Calculated properties

LiCuInGaO4 (P3m1) by MACE-MPA-0 (machine-learned potential) (remark: doubtful: the cell and its end members may not have kept one structure) → energy of mixing from Cu2InGaO4 and Li2InGaO4 in the P-3m1 structure -5.988 meV/atom